Simulation summary

| crystal | space group | method | bulk modulus [GPa] |
|---|---|---|---|
| Pt₁₅CdSi₈ | I4̄m2, #119 | r2SCAN | 212 |
| Cs₂PdAs₂ | Cmcm, #63 | r2SCAN | 19 |